Simulation summary

Compound  Symmetry  Case  Theory  Remark  Result
orthorhombic ZrTaTi2Si4  Pmmm, no. 47  -  BLYP  -  density of states within about 0.2 eV of the Fermi energy 0.566 states/eV per atom
monoclinic Zr2PtNiSi4  Pm, no. 6  -  r2SCAN meta-GGA  -  density of states within about 0.2 eV of the Fermi energy 0.265 states/eV per atom
tetragonal ordered BaHf0.5Zr0.5P2  P4mm, no. 99  -  DFT (PBEsol)  -  density of states within about 0.2 eV of the Fermi energy 0.064 states/eV per atom
orthorhombic FePdB  Ima2, no. 46  -  DFT (PBE)  -  density of states within about 0.2 eV of the Fermi energy 0.637 states/eV per atom; spin polarisation of the electronic states near the Fermi level -42.15 %; max. atomic spin moment ms 2.292 Bohr magnetons
orthorhombic ordered VSe0.5S0.5  Pmmn, no. 59  -  DFT (PBEsol)  -  density of states within about 0.2 eV of the Fermi energy 0.859 states/eV per atom
VTaSi2  Pmmm  -  DFT-LDA  -  density of states within about 0.2 eV of the Fermi energy 0.582 states/eV per atom
monoclinic W2As3  C2/m, no. 12  +1.6% uniaxial strain along [100], other dimensions held  DFT (PBE)  -  density of states within about 0.2 eV of the Fermi energy 0.389 states/eV per atom; elastic strain energy 2.656 meV atom⁻¹; uniaxial stress (tension positive) 2.953 GPa
CoNi3Ge2Si2  Pm  +1.6% biaxial strain in the (010) plane  DFT (PBE)  -  density of states within about 0.2 eV of the Fermi energy 0.320 states/eV per atom; elastic strain energy 1.905 meV atom⁻¹; average in-plane stress (σxx + σyy)/2 (tensile > 0) 1.895 GPa
antifluorite Mg2Pb  -  -0.75% biaxial strain in the (001) plane  DFT (PBEsol)  doubtful: the k-mesh, or the interpolation on it, may be too coarse  density of states within about 0.2 eV of the Fermi energy 0.104 states/eV per atom
tetragonal NiRhAl2  P4/mmm, no. 123  at 12 GPa  DFT (PBE)  -  density of states within about 0.2 eV of the Fermi energy 0.392 states/eV per atom
ZrSi3Ge4  Cm  -  PBE+rVV10L  -  density of states within about 0.2 eV of the Fermi energy 0.228 states/eV per atom
MnPdPt2  P4mm  -  DFT (PBE)  -  density of states within about 0.2 eV of the Fermi energy 1.116 states/eV per atom; spin polarisation of the electronic states near the Fermi level 10.61 %; max. atomic spin moment ms 3.814 Bohr magnetons